r²SCAN+rVV10 run on potassium mercury bismuth telluride K12Hg2BiTe5 in R-3m finished: cell volume per atom = 41.6 Å3/atom
r2SCAN run on MnMo7Ge8Si8 in I4mm finished: cell volume per atom = 14.1 Å3/atom
r²SCANh run on MoNb11Sr8Tl4O39N in P1 finished: cell volume per atom = 14.6 Å3/atom
r2SCAN run on TaBe2C2 in P-3m1 finished: cell volume per atom = 8.6 Å3/atom
r2SCAN run on potassium scandium oxide KScO2 in I-42d finished: cell volume per atom = 17.7 Å3/atom
r2SCAN run on LaNiZn intermetallic in Pnma finished: cell volume per atom = 19.4 Å3/atom
r²SCAN+rVV10 run on LaYSe3 in Cmcm finished: cell volume per atom = 27.4 Å3/atom
r²SCAN+U run on GaMoO3 in C2/m finished: cell volume per atom = 12.0 Å3/atom
r2SCAN run on tantalum carbide Ta15C13 in R-3m finished: cell volume per atom = 11.7 Å3/atom
r2SCAN run on yttrium nickel germanide Y6Ni16Ge7 in Fm-3m finished: cell volume per atom = 14.4 Å3/atom
HSE06 run on barium vanadium oxide Ba7V4O17 in R-3m finished: cell volume per atom = 18.2 Å3/atom
r2SCAN run on CaCu7O12 in Im-3 finished: cell volume per atom = 9.4 Å3/atom